DFT results

C4H9AsO4S in Pc / HSE03 / computed band-gap energy: 5.03 eV